DFT results

- Y3Si5/Si (La first, Sn fraction 3/3 in plane 1, doping 3 × 10²⁰ cm⁻³): PBE Schottky barrier to the conduction band 0.0880 eV, work of separation (WoS) 2.43 J m⁻², depth of the Fermi level E_F inside the slab's energy bands 0.00 eV, log10 of the p-type specific contact resistivity -8.55 Ω cm²
- type-A NiSi2/Si interface with 1/3 ML of B in plane 1 and a doping concentration of 2.5 × 10²⁰ cm⁻³: PBEsol interface lineup with HSE06 bulk band edges including spin-orbit coupling Schottky barrier to the conduction band 0.873 eV
- Ti on 1-plane BeTe on Si(110): LDA Schottky barrier to the conduction band 0.855 eV, work of separation (WoS) 1.67 J m⁻², Fermi-level pinning slope S 0.14
- Au contact to GaP(110) through H-capped 1-atomic-layer Si: PBE Schottky barrier to the conduction band 1.62 eV, decimal logarithm of the density of states at the middle of the band gap 13.28 per eV and cm², work of separation (WoS) 0.148 J m⁻², Fermi-level pinning slope S 0.20